DFT results

formula  symmetry  case  functional  remark  result
Ti8CoCu3  P4/mmm  -  r2SCAN  -  net magnetization 0.00 μ_B/atom
TiTa5Ru6  Immm  -  r2SCAN  -  volume per atom 15.5 Å^3/atom
Ag2Ga6Al  R3  -  r2SCAN  -  silver 4d density of states at the Fermi energy per eV per silver atom 0.061; gallium 4s density of states at the Fermi energy per eV per gallium atom 0.10; gallium 4p density of states at the Fermi energy per eV per gallium atom 0.28; aluminum 3p density of states at the Fermi energy per eV per aluminum atom 0.25
Ca5AuPb4  P4/mmm  -  r2SCAN  -  bare intraband plasma frequency ħω_p 5.83 eV; lowest of the three principal unscreened plasma energies 2.17 eV; position of the lowest plasmon resonance 11.03 eV; −ε_1/ε_2 at 633 nm 1.1; solar absorptance at zero transmittance 30 %; visible light transmission (VLT) through a 10 nm film 49 %
CaLaCrTaO6  Pc  -  r²SCAN+U  -  single-crystal elastic constant C11 256 GPa; single-crystal elastic constant C12 123 GPa; single-crystal elastic constant C13 98.7 GPa; single-crystal elastic constant C22 257 GPa; single-crystal elastic constant C23 86.1 GPa; single-crystal elastic constant C33 128 GPa
LaPt3As  I4mm  -  r2SCAN  -  DOS at the Fermi level (SOC included) 0.45 per eV per atom
Sc3MgAl12  P4/mmm  -  r2SCAN  metallic, and in good metals electrons carry most of the heat  Pugh ratio (K/G) 1.38; longitudinal speed of sound 7.73 km s⁻¹; speed of sound (transverse waves) 4.69 km s⁻¹; Debye-averaged speed of sound 5.19 km s⁻¹; T_D 599 K; minimum lattice thermal conductivity 1.4 W/mK
YAgTe2  P-421m  -  r²SCAN+rVV10  -  DOS effective mass m_d* of the conduction band 0.73 mₑ; effective density of states for electrons at T = 300 K 1.6e+19 cm^-3; splitting between the lowest and second-lowest conduction bands 0.05 eV; effective mass of holes 0.44 mₑ; hole DOS effective mass 0.43 mₑ; VB effective density of states at 300 K 7.2e+18 cm^-3
Ba2CuO2I2  I4/mmm  -  HSE06  -  maximum absolute site-projected moment within Cu spheres 0.66 μB
ordered In3.5Ga0.5Bi  C2/c  -  r²SCAN+rVV10  -  plasma frequency 4.10 eV; rms electron group velocity at E_F 6.57 ×10⁵ m/s; product of resistivity and mean free path 21.0 ×10⁻¹⁶ Ω m²; ω_p,min 3.84 eV; ω_p,max 4.52 eV; resistivity scaling figure of merit ρλ for the best axis 18.4 ×10⁻¹⁶ Ω m²
CsNbOBr4  C2  -  r²SCAN+rVV10  -  n(Br 4p) per atom summed over filled states 5.4; bromine 4p band centre (filled states only, valence band top at zero) -1.31 eV
La2MgIr4Ga3  P-4m2  193Ir Mössbauer spectrum  r2SCAN  -  average Mössbauer isomer shift (IS) referenced to iridium metal 0.67 mm/s
La8Sb3P3  C2  -  r²SCAN+rVV10  -  spin contribution to the total magnetic moment with SOC 0.68 μB per formula unit
AgUCl6  C2/m  -  HSE06  -  calculated bandgap 2.49 eV
Ba4SrIr3O12  C2/m  -  r2SCAN  -  barium 5d density of states at the Fermi energy per eV per barium atom 0.069; strontium 4d density of states at the Fermi energy per eV per strontium atom 0.055; iridium 5d density of states at the Fermi energy per eV per iridium atom 1.10; oxygen 2p density of states at the Fermi energy per eV per oxygen atom 0.24
Rb2YPuTe4  P2/m  -  r²SCAN+rVV10  -  effective mass of electrons 25.00 mₑ
Ra(HF2)2  Fddd  -  r2SCAN  -  energy above hull (E_hull) 0.0 meV/atom; cohesive energy of the solid 4.12 eV atom⁻¹; crystal density 4.50 g/cm3; E_form (SOC) -2.741 eV atom⁻¹
RaMgF4  Cmc21  -  r2SCAN  -  hole effective mass along the a axis 5.0 mₑ; m_h* along c 5.0 mₑ; hole effective mass along the b axis 8.3 mₑ
LaAu2ZnAl2  P-3m1  -  r2SCAN  -  formation energy per atom -0.61 eV atom⁻¹
lead iodate  P21/c  -  r2SCAN  -  r²SCAN bandgap excluding SOC 3.72 eV
Zr6CoNi  Amm2  -  r2SCAN  -  ⟨q_Bader⟩(Zr) 0.63 e; ⟨q_Bader⟩(Co) -1.93 e; ⟨q_Bader⟩(Ni) -1.85 e
VNi6Rh2  C2/m  -  r2SCAN  -  vanadium 3d density of states at the Fermi energy per eV per vanadium atom 0.67; nickel 3d density of states at the Fermi energy per eV per nickel atom 0.81; rhodium 4d density of states at the Fermi energy per eV per rhodium atom 0.56
La3AlSn2  Pnma  -  r2SCAN  -  average Bader volume of La 27.8 Å³; average Bader volume of Al 22.0 Å³; average Bader volume of Sn 41.3 Å³
Hf2VIn  P4/mmm  -  r2SCAN  -  magnetic moment on the hafnium atom -0.08 μB; magnetic moment on the vanadium atom 1.81 μB